First-principles data

When a neutral missing Cu atom in Eu₂AgCuP₂ (space group P-6m2) (pure-element reservoirs, 24-atom supercell) is calculated with PBEsol, the E_f is 0.23 eV.
When a neutral missing Zr atom (next to 2 C and 4 N) in Zr₄CN₃ (space group Pm-3m) (pure-element reservoirs, 32-atom supercell) is calculated with r2SCAN (remark: doubtful: it includes the strain energy of another functional's geometry), the E_f is 4.40 eV.
When a neutral Al antisite on the vanadium site in V₂AlO₄ (space group I4₁/amd) (pure-element reservoirs, 28-atom supercell) is calculated with PBE, the E_f is -1.39 eV.
We ran LAK on a neutral missing Pt atom in CaF2-type platinum dialuminide (supercell size: 48 atoms, chemical potential limit: Al-rich) (remark: doubtful: it includes the strain energy of another functional's geometry) and found that its E_f is 1.16 eV.
We ran WC on a neutral native Bi interstitial in CuAu-type NaBi (supercell size: 32 atoms, chemical potential limit: Bi-rich) (remark: doubtful: it includes the strain energy of another functional's geometry) and found that its E_f is 2.19 eV.
We ran LDA on a neutral missing O atom (site 2 of 4) in gallium niobate (space group Pmc2₁) (pure-element reservoirs, 24-atom supercell) (remark: doubtful: it includes the strain energy of another functional's geometry) and found that its E_f is 6.35 eV.
When a neutral Sn antisite on the Si site (site 4 of 8) in Sn₃GeSi₈ (space group Cm) (pure-element reservoirs, 36-atom supercell) is calculated with PBE (remark: doubtful: it includes the strain energy of another functional's geometry), the E_f is 0.20 eV.
When a neutral missing S atom (site 1 of 4) in ordered Cd₀.₂Zn₀.₈S₀.₈Se₀.₂ (space group Cm) (pure-element reservoirs, 30-atom supercell) is calculated with PBE, the E_f is 3.50 eV.
We ran PBEsol on a neutral Rh antisite on the Cu site (3-fold site) in CuRh₂N₂Cl₂ (space group R3m) (pure-element reservoirs, 28-atom supercell) and found that its E_f is 0.30 eV.
We ran PBE on a neutral O interstitial in InGa2NAs2 (space group P3m1) (24-atom cell, from the pure elements) (remark: doubtful: it includes the strain energy of another functional's geometry) and found that its E_f is -0.06 eV.
When a neutral Au-on-Sn antisite in Au5Sn (space group R32) (24-atom cell, Sn-rich) is calculated with PET-OMat-S (machine-learned potential), the E_f is 0.48 eV.
When a neutral Al antisite on the Sb site (site 4 of 6) in InGaAl₄Sb₆ (space group P3m1) (pure-element reservoirs, 36-atom supercell) is calculated with r2SCAN (remark: doubtful: it includes the strain energy of another functional's geometry), the E_f is 2.00 eV.
When a neutral missing Mo atom in HfMoN₂ (space group P-6m2) (pure-element reservoirs, 32-atom supercell) is calculated with PET-OMAD-S (machine-learned potential), the E_f is -0.03 eV.
We ran PBE on a neutral missing N atom (site 4 of 8) in ordered Si₀.₅Ge₂.₅N₄ (space group Pm) (pure-element reservoirs, 28-atom supercell) and found that its E_f is 2.39 eV.
When a neutral missing Bi atom (10-fold site) in LuLaPt₂Bi₂ (space group R3m) (pure-element reservoirs, 24-atom supercell) is calculated with PBE, the E_f is 2.65 eV.
When a neutral S vacancy (3-fold site) in Sr2MgB2S6 (space group C2/m) (33-atom cell, from the pure elements) is calculated with PET-OMat-S+D3(BJ) (machine-learned potential), the E_f is 3.82 eV.